First-principles data

r2SCAN+rVV10 gives the reaction NH2* + aniline → NHPh* + NH3 on (101) surface of α-cristobalite SiO<sub>2</sub> at a coverage of 4.9 NH<sub>2</sub> nm⁻² (1.63 nm² cell) (remark: the slab has a lower form; the surface is metastable, as it has a lower form) a product-state length of the newly formed Si–N bond of 1.71 angstrom.

r2SCAN+rVV10 predicts that the reaction NH2* + aniline → NHPh* + NH3 (surface group's replacement) on β-Si3N4(10-10) with 4.5 NH2 and 4.5 NH per nm² (1.32 nm² cell) has a final-state Si–N bond length (new bond) of 1.75 angstrom.

r2SCAN+rVV10 predicts that the reaction N-H* + Si3H8 → N-SiH(SiH3)2* + H2 on NH<sub>2</sub>/OH/NH-terminated amorphous Si<sub>2</sub>N<sub>2</sub>O (1.7, 3.4 and 3.4 groups/nm², respectively) (1.18 nm² cell) (remark: its edge-sharing tetrahedra may be unusually reactive; one patch of a glass that a learned potential made; the slab has a lower form) has a product-state length of the newly formed Si–N bond of 1.76 angstrom and a product-state length of the newly formed H–N bond of 1.01 angstrom.

r2SCAN+rVV10 gives the etch step (*Si)(*SiH)2SiH + NH3(g) → (*SiH)2SiH(NH2) + *SiH (NH3 breaking the Si-Si back bond) on Si(110):H (1 H per top Si) (1.25 nm² cell) a product Si-N bond length (new bond) of 1.72 angstrom and a product Si-H bond length (new bond) of 1.49 angstrom.

r2SCAN+rVV10 gives the reaction SiH4(g) → SiH3* + H* (dissociative adsorption; SiH3 goes to the N atom and H to the Al atom) at two bonded surface atoms (bare Al and bare N) on adsorbate-free AlN(11-20) (1.07 nm² cell) a bond distance of the new Si-N bond in the product state of 1.71 angstrom and a bond distance of the new H-Al bond in the product state of 1.59 angstrom.

r2SCAN+rVV10 predicts that the reaction Si-H* + SiMe3(NMe2) → Si-NMe2* + SiHMe3 (SiMe3(NMe2) = (dimethylamino)trimethylsilane) on H-terminated 4H-SiC(0001) (one H per surface Si atom) (0.98 nm² cell) (remark: on the hexagonally stacked one of this polytype's two terraces) has a product-state length of the newly formed Si–N bond of 1.73 angstrom.

r2SCAN+rVV10 gives the reaction N-H* + SiMe3(NMe2) → N-SiMe3* + HNMe2 (first ligand exchange) on GaN(10-10) surface terminated by one NH<sub>2</sub> per top-layer Ga and one H per top-layer N (0.99 nm² cell) a bond distance of the new Si-N bond in the product state of 1.74 angstrom.